Simulation summary

At the HSE06 level, interstitial Au in wurtzite GaN in P63mc (charge 0, spin 1/2, about C1 symmetry, nucleus: N with 4 Ga at 1.90 to 1.96 Å, 1.9 Å from the atom with the most spin) shows an atomic p spin population ρp (PAW sphere) of 0.044 electrons.

According to HSE06, Al on Hf's site next to Ti on Hf's site in HfO2 in Pca21 (charge 0, spin 1/2, about C1 symmetry, nucleus: O with 1 Al at 1.88 Å, 1 Hf at 2.23 Å and 1 Ti at 2.70 Å, with the most spin) (remark: a lower, rearranged state exists; the electron may be partly the host's own) has an atomic p spin population ρp (PAW sphere) of 0.608 electrons.

According to HSE06, Ca on Al's site next to interstitial H in α-Al2O3 in R-3c (charge +2, spin 1, about C1 symmetry, nucleus: O with 3 Al at 1.87 to 1.97 Å, 1 O at 2.14 Å and 1 Ca at 2.16 Å, 5.79 Å from the atom with the most spin) has an atomic p spin population ρp (PAW sphere) of 0.390 electrons.

At the HSE06 level, the complex formed by substitutional carbon on the boron site and substitutional magnesium on the boron site in c-boron nitride (charge +1, spin 1/2, about Cs symmetry, nucleus: N with 3 B at 1.50 to 1.51 Å and 1 Mg at 1.83 Å, 3.02 Å from the atom with the most spin, mean of 2 alike) shows an atomic p spin population ρp (PAW sphere) of 0.029 electrons.

According to HSE06, the complex formed by substitutional gallium on the zirconium site and a fluorine interstitial defect in m-zirconia (charge -1, spin 1/2, about C1 symmetry, nucleus: O with 1 O at 2.07 Å and 3 Zr at 2.22 to 2.27 Å, part of the defect and with the most spin) (remark: this charge is never the stable one) has an atomic p spin population ρp (PAW sphere) of 0.533 electrons.

At the HSE06 level, the complex formed by substitutional magnesium on the silicon site and substitutional phosphorus on the silicon site in beta-silicon nitride (charge +1, spin 1, about C1 symmetry, nucleus: N with 2 Si at 1.74 Å and 1 Mg at 1.98 Å, with the most spin) shows an atomic p spin population ρp (PAW sphere) of 0.490 electrons.

According to HSE06, substitutional sodium on the aluminum site in AlN (aluminum nitride) (charge 0, spin 1, about Cs symmetry, nucleus: N with 3 Al at 1.82 to 1.84 Å and 1 Na at 2.20 Å, 3.55 Å from the atom with the most spin) has an atomic p spin population ρp (PAW sphere) of 0.046 electrons.

At the HSE06 level, substitutional antimony on the hafnium site in HfSiO4 (hafnium silicate) in I4_1/amd, #141 (charge -2, spin 1/2, about D2d symmetry, nucleus: O with 1 Si at 1.61 Å and 1 Hf at 2.03 Å, 2.64 Å from the atom with the most spin, mean of 4 alike) (remark: this charge is never the stable one) shows an atomic p spin population ρp (PAW sphere) of 0.039 electrons.

According to HSE06, the complex formed by substitutional magnesium on the gallium site and substitutional zinc on the gallium site in beta-gallium oxide (charge 0, spin 1, on the Ga site with 4 O at a mean 1.84 Å and the Ga site with 6 O at a mean 2.00 Å, about C1 symmetry, nucleus: O with 3 Ga at 1.87 to 2.00 Å, 3.97 Å from the atom with the most spin) (remark: the ground state is unsure) has an atomic p spin population ρp (PAW sphere) of 0.182 electrons.

According to HSE06, In on Sn's site next to In on Sn's site in rutile SnO2 in P42/mnm (charge +1, spin 3/2, about C1 symmetry, nucleus: O with 2 Sn at 2.16 to 2.17 Å and 1 In at 2.29 Å, 2.93 Å from the atom with the most spin) (remark: a lower, rearranged state exists; a state with opposed spins is lower; the ground state is unsure) has an atomic p spin population ρp (PAW sphere) of 0.715 electrons.